{"formula": "AuFeI4", "sg": "I-4", "case": "lattice fixed to that of AgFeI4", "xc": "GGA-PBEsol", "density of states within about 0.2 eV of the Fermi energy [states/eV per atom]": 0.337, "spin polarization ratio near the Fermi energy [%]": -10.76, "largest on-site spin moment [μ_B]": 3.477}
{"formula": "TiNi2Si2", "sg": "P4/mbm", "case": "lattice fixed to that of MoNi2Si2", "xc": "HSE", "density of states within about 0.2 eV of the Fermi energy [states/eV per atom]": 0.335, "spin polarization ratio near the Fermi energy [%]": -9.72}
{"formula": "Ir2C", "sg": "Pnnm", "xc": "AM05", "density of states within about 0.2 eV of the Fermi energy [states/eV per atom]": 0.502}
{"formula": "La3CaAu", "sg": "Pm-3m", "case": "on the lattice of Sr3CaAu", "xc": "r²SCAN", "density of states within about 0.2 eV of the Fermi energy [states/eV per atom]": 2.776}
{"formula": "Y2LiSi2", "sg": "P4/mbm", "case": "lattice fixed to that of Y2IrSi2", "xc": "r2SCAN+rVV10", "remark": "doubtful", "density of states within about 0.2 eV of the Fermi energy [states/eV per atom]": 0.454}
{"formula": "Ag5Sn2", "sg": "P4/mmm", "xc": "WC", "density of states within about 0.2 eV of the Fermi energy [states/eV per atom]": 0.321}
{"formula": "Zr2HfC2N", "sg": "P-3m1", "case": "lattice fixed to that of Zr2NbC2N", "xc": "AM05", "density of states within about 0.2 eV of the Fermi energy [states/eV per atom]": 0.173}
{"formula": "Au3GaAlSb5", "sg": "R3m", "case": "lattice fixed to that of In3GaAlSb5", "xc": "AM05", "density of states within about 0.2 eV of the Fermi energy [states/eV per atom]": 0.616}
{"formula": "anti-CdI2-type Ti2O", "sg": "P-3m1", "case": "+1.5% shear strain between [11-20] and [1-100]", "xc": "r²SCAN", "density of states within about 0.2 eV of the Fermi energy [states/eV per atom]": 0.325, "average Fermi velocity [10⁵ m/s]": 4.214, "E(ε) − E(0) [meV per atom]": 1.132, "τ_shear [GPa]": 1.989}
{"formula": "MgSnZn3O5", "sg": "Imm2", "xc": "r²SCAN", "density of states within about 0.2 eV of the Fermi energy [states/eV per atom]": 0.025}
{"formula": "antiperovskite tetramanganese nitride", "experiment": "ordered moment = 3.85 μB (ε, for Mn, 77 K, corner site Mn I (0,0,0), neutron diffraction)", "xc": "HSE", "density of states within about 0.2 eV of the Fermi energy [states/eV per atom]": 0.527, "spin polarization ratio near the Fermi energy [%]": -82.03, "largest on-site spin moment [μ_B]": 4.202}
{"formula": "PdNiGe", "sg": "P4/nmm", "xc": "SCAN", "density of states within about 0.2 eV of the Fermi energy [states/eV per atom]": 0.158}
{"formula": "NbIr2Cu", "sg": "P4/mmm", "xc": "HISS", "density of states within about 0.2 eV of the Fermi energy [states/eV per atom]": 0.153, "average Fermi velocity [10⁵ m/s]": 7.456}
{"formula": "MgPtPdSn", "sg": "Pmmm", "xc": "mBEEF", "density of states within about 0.2 eV of the Fermi energy [states/eV per atom]": 0.344, "average Fermi velocity [10⁵ m/s]": 8.751}
{"formula": "C49 hafnium disilicide", "case": "ε_biax = +1% in the (010) plane", "xc": "r²SCAN", "density of states within about 0.2 eV of the Fermi energy [states/eV per atom]": 0.229, "E(ε) − E(0) [meV per atom]": 2.944, "mean biaxial stress (tension positive) [GPa]": 2.951}
{"formula": "1T-platinum diselenide", "case": "+0.5% [11-20] uniaxial strain", "xc": "HSE12s+SOC", "density of states within about 0.2 eV of the Fermi energy [states/eV per atom]": 0.082}
{"formula": "Hf2CoN", "sg": "Cmcm", "case": "-1.6% [010] uniaxial strain", "xc": "r²SCAN", "density of states within about 0.2 eV of the Fermi energy [states/eV per atom]": 0.622, "E(ε) − E(0) [meV per atom]": 2.709, "stress along the uniaxial loading direction (positive for tension) [GPa]": -4.045}
{"formula": "ZrMoN", "sg": "P4/nmm", "case": "-1% uniaxial strain along [110]", "xc": "TM", "density of states within about 0.2 eV of the Fermi energy [states/eV per atom]": 0.427}
{"formula": "TiFe2Cr", "sg": "P4/mmm", "xc": "r²SCAN", "remark": "doubtful", "density of states within about 0.2 eV of the Fermi energy [states/eV per atom]": 0.716, "average Fermi velocity [10⁵ m/s]": 2.910, "spin polarization ratio near the Fermi energy [%]": 29.35, "largest on-site spin moment [μ_B]": 2.501}
{"formula": "PtNiGe", "sg": "P4/nmm", "xc": "r²SCAN", "density of states within about 0.2 eV of the Fermi energy [states/eV per atom]": 0.147, "free-carrier plasma energy averaged over all directions [eV]": 3.556, "intraband plasma frequency ωp (E ∥ ab) [eV]": 3.723, "Drude plasma energy ħω_p along the c axis [eV]": 3.197, "bulk resistivity × MFP, directional mean [10⁻¹⁶ Ω m²]": 28.80, "in-plane ρλ product [10⁻¹⁶ Ω m²]": 26.34}
{"formula": "Zr2CSn", "sg": "R-3m", "case": "lattice fixed to that of Ti2CSn", "xc": "HSE", "density of states within about 0.2 eV of the Fermi energy [states/eV per atom]": 0.273, "average Fermi velocity [10⁵ m/s]": 6.278}
{"formula": "Ba2ScZrO6", "sg": "Fm-3m", "xc": "HISS", "density of states within about 0.2 eV of the Fermi energy [states/eV per atom]": 0.501}
{"formula": "VAu", "sg": "P4/nmm", "case": "lattice fixed to that of TiAu", "xc": "PBEsol+SOC", "density of states within about 0.2 eV of the Fermi energy [states/eV per atom]": 1.087, "largest on-site spin moment [μ_B]": 0.556, "maximum absolute site-resolved orbital moment m_orb [μ_B]": 0.010}
{"formula": "Tl3BiTe4", "sg": "I4/mmm", "xc": "PBEsol+D3(BJ)", "density of states within about 0.2 eV of the Fermi energy [states/eV per atom]": 0.501}
{"formula": "TiAg3", "sg": "P63/mmc", "xc": "PBEsol+SOC", "density of states within about 0.2 eV of the Fermi energy [states/eV per atom]": 1.055, "largest on-site spin moment [μ_B]": 0.629, "maximum absolute site-resolved orbital moment m_orb [μ_B]": 0.010}
{"formula": "CuTlO2", "sg": "R-3m", "xc": "WC", "density of states within about 0.2 eV of the Fermi energy [states/eV per atom]": 0.676, "average Fermi velocity [10⁵ m/s]": 1.516}
{"formula": "Ba2YZrO6", "sg": "C2/m", "xc": "AM05+U", "density of states within about 0.2 eV of the Fermi energy [states/eV per atom]": 1.065}
{"formula": "CaNi2Si", "sg": "R-3m", "xc": "WC", "density of states within about 0.2 eV of the Fermi energy [states/eV per atom]": 0.580, "average Fermi velocity [10⁵ m/s]": 5.301}
{"formula": "Ti2V2Ir", "sg": "I4/mmm", "xc": "GAM", "density of states within about 0.2 eV of the Fermi energy [states/eV per atom]": 1.075}
{"formula": "HfAuCu4", "sg": "F-43m", "case": "ε_biax = -1% in the (001) plane", "xc": "GGA-PBEsol", "density of states within about 0.2 eV of the Fermi energy [states/eV per atom]": 0.525, "E(ε) − E(0) [meV per atom]": 2.471, "mean biaxial stress (tension positive) [GPa]": -3.004}
{"formula": "In3GaN2SbP", "sg": "Cm", "xc": "HSE", "density of states within about 0.2 eV of the Fermi energy [states/eV per atom]": 0.058}
{"formula": "HfTaNbC3", "sg": "P3m1", "case": "(11-20) in-plane biaxial strain of +2.4%, no out-of-plane cell relaxation", "xc": "vdW-DF", "density of states within about 0.2 eV of the Fermi energy [states/eV per atom]": 0.301}